## ordered MgIn₄.₅Ga₀.₅ (P4/mmm), neutral Mg self-interstitial, 24-atom cell, chemical potentials of the pure elements
optB88-vdW results
remark: doubtful: it includes the strain energy of another functional's geometry
defect formation energy: 0.50 eV